{"formula": "trigonal Ba2OS", "sg": "P3m1", "case": "(11-20)-oriented surface, d_slab = 6.9 Å", "xc": "PBE", "surface energy per unit area [J m⁻²]": 0.22}
{"formula": "2H-LiNbS2", "sg": "P63/mmc", "case": "neutral Nb vacancy, 32-atom cell", "xc": "WC", "computed energy gap between occupied and unoccupied states [eV]": 0.000}
{"formula": "orthorhombic In3P2As", "sg": "Imm2", "case": "(0 1 0)-oriented surface, d_slab = 6.4 Å", "xc": "RPBE", "computed energy band gap [eV]": 0.73}
{"formula": "orthorhombic CSi3", "sg": "Fmm2", "case": "(1 0 0)-oriented surface, d_slab = 5.1 Å", "xc": "PBE", "electronic density of states near the Fermi level (within about 0.2 eV) [states/eV per atom]": 0.417}
{"formula": "monoclinic SnPtS2Se2", "sg": "C2/m", "xc": "optB86b-vdW", "electronic density of states near the Fermi level (within about 0.2 eV) [states/eV per atom]": 0.062}
{"formula": "trigonal PtSeTe", "sg": "P3m1", "case": "(11-20)-oriented surface, d_slab = 5.9 Å", "xc": "PBE", "electronic density of states near the Fermi level (within about 0.2 eV) [states/eV per atom]": 0.335}
{"formula": "orthorhombic MoWSi4", "sg": "Cmmm", "xc": "r2SCAN", "remark": "doubtful: it includes the strain energy of another functional's geometry", "heat of formation [eV atom⁻¹]": -0.38}
{"formula": "trigonal Cu2InAlO4", "sg": "P-3m1", "xc": "PBEsol", "remark": "without LO-TO splitting", "highest Γ-point phonon frequency [cm⁻¹]": 748}
{"formula": "TiN (titanium nitride)", "case": "thin film exposing the (11-20) face, thickness ~7 Å, Mo replacing the outermost Ti atoms", "xc": "PBE", "electronic density of states near the Fermi level (within about 0.2 eV) [states/eV per atom]": 0.665}
{"formula": "orthorhombic CoNiAl2", "sg": "Pmc2_1", "case": "(0 1 0)-oriented surface, d_slab = 9.8 Å", "xc": "r2SCAN", "remark": "doubtful: it includes the strain energy of another functional's geometry", "surface energy per unit area [J m⁻²]": 2.07}
{"formula": "zinc-blende aluminum antimonide", "case": "(1 1 0)-oriented surface, d_slab = 4.4 Å", "xc": "PBE", "valence band maximum below the vacuum level [eV]": 5.13, "experiment": "ionisation energy = 5.15 eV (single crystal, (110) face, photoelectric threshold)"}
{"formula": "monoclinic Mg3ZnO4", "sg": "C2/m", "case": "(0 1 0)-oriented surface, d_slab = 4.5 Å", "xc": "PBE", "average nearest-neighbor distance ⟨dNN⟩ [Å]": 2.048, "film thickness t from the outermost nuclear positions [Å]": 2.968, "shortest interatomic distance d_min [Å]": 1.990}